Calculated properties

At the HSE level, rhombohedral SrPtGa₂ (R-3m) shows a calculated band gap E_g of 0.0 eV.
According to r²SCAN-L, monoclinic RaN₂ (C2/c) has a calculated band gap E_g of 0.0 eV.